VAsCl in Amm2, orthorhombic, ε_biax = -3% in the (100) plane | PBE+D3(BJ) | distance from As to its farthest first-shell neighbor: 2.579 Å | strain along the (100) plane normal: 1.567 %
moissanite-6H (SiC) | DFT-HSE06 | calculated smallest direct gap: 4.146 eV; vs experiment: SiC (3C, F-43m): smallest direct gap 6.0 eV (298 K)
YSc2N3 in P4/mmm, tetragonal, ε_biax = +1.5% in the (100) plane | DFT-HSE06 | calculated bandgap energy: 0.82 eV
MnFe2Pd in Pmmm, orthorhombic, constrained to the MnFe2Ni lattice | DFT-PBE (remark: doubtful) | density of states N(E) averaged over approximately E_F ± 0.2 eV: 0.963 states/eV per atom | average v_F: 3.076 10⁵ m/s | near-E_F spin polarization: -4.66 % | maximum local spin moment: 1.982 μ_B
PF5 in P63/mmc, +2.25% shear strain between [1-100] and [0001] | GLLB-SC | electron band mass: 0.86 m_e
CrNbO4 in I-4m2, tetragonal | DFT-PBEsol | density of states N(E) averaged over approximately E_F ± 0.2 eV: 0.142 states/eV per atom | near-E_F spin polarization: 69.78 % | maximum local spin moment: 2.316 μ_B
Ti2SiGe in P2/m, monoclinic, ε_biax = +1.5% in the (001) plane | DFT-PBEsol | lowest q = 0 optical phonon frequency ν_opt (minus sign if imaginary): 85.68 cm^-1
In2Ga3AlP6 in Cm, monoclinic, [010] axis strained uniaxially by -1.5% | DFT-PBEsol | energy relative to the unstrained structure: 1.828 meV/atom | uniaxial tensile stress (negative in compression): -1.783 GPa